{"formula": "InSeO₃F", "sg": "P-1, #2", "xc": "B1WC", "computed smallest valence-to-conduction band gap at the same k-point [eV]": 5.083}